C6H8N2O2 in P21/c, monoclinic, at 1 GPa by HSE06+D3 → longest C–X distance (X = first-shell neighbor) 1.473 angstrom, volume strain εV -6.157 %
CF2OS in P21/c, monoclinic, -0.75% biaxial strain in the (010) plane by HSE06+D3 → longest C–X distance (X = first-shell neighbor) 1.188 angstrom
C14H12O8S4 in P-1, triclinic, -2% biaxial strain in the (001) plane by HSE06+D3 → longest C–X distance (X = first-shell neighbor) 1.481 angstrom
C2N2S2Se in Pnma, orthorhombic by r2SCAN+D3(BJ) → longest C–X distance (X = first-shell neighbor) 1.163 angstrom
CI3F in Pnma, at 1.5 GPa by r2SCAN+D3(BJ) → longest C–X distance (X = first-shell neighbor) 1.353 angstrom, volume strain εV -10.69 %
C10H10Br2N2 in P-1, triclinic, at 2 GPa by rVV10 → longest C–X distance (X = first-shell neighbor) 1.471 angstrom, volume strain εV -10.48 %
C3ClN in P21/m, monoclinic, at 1.5 GPa by HSE06+D3 → longest C–X distance (X = first-shell neighbor) 1.354 angstrom, volume strain εV -13.57 %
Co5GaC2 in Immm, orthorhombic by DFT (PBEsol) → longest C–X distance (X = first-shell neighbor) 2.141 angstrom
Sn5C4O in Immm, orthorhombic, -1.5% biaxial strain in the (001) plane by r2SCAN meta-GGA → longest C–X distance (X = first-shell neighbor) 2.524 angstrom, out-of-plane strain ε⊥ for the (001) orientation 1.015 %
C6H8O5 in P2/c, monoclinic, at 3 GPa by HSE06+D3 → longest C–X distance (X = first-shell neighbor) 1.387 angstrom, volume strain εV -10.66 %
C3Si in Pmma, orthorhombic, +4.5% biaxial strain in the (001) plane by HSE06 hybrid DFT → longest C–X distance (X = first-shell neighbor) 1.846 angstrom, out-of-plane strain ε⊥ for the (001) orientation -1.928 %
Ti2Ta2Nb2C3 in C2/m, +0.75% uniaxial strain along [100] by r2SCAN meta-GGA → longest C–X distance (X = first-shell neighbor) 2.206 angstrom, mean strain normal to the load axis -0.295 %
Ti3C2N in Immm, at 6 GPa by r2SCAN meta-GGA → longest C–X distance (X = first-shell neighbor) 2.139 angstrom, volume strain εV -2.077 %
C4H6N2O4 in P-1, at 2 GPa by r2SCAN+D3(BJ) → longest C–X distance (X = first-shell neighbor) 1.529 angstrom, volume strain εV -8.379 %
GeSiCSn in I212121, +1% uniaxial strain along [010] by HSE06 hybrid DFT → longest C–X distance (X = first-shell neighbor) 1.931 angstrom, mean strain normal to the load axis -0.280 %
CO2-III in Cmce, at 6 GPa by HSE06+D3 → longest C–X distance (X = first-shell neighbor) 1.159 angstrom, volume strain εV -26.50 %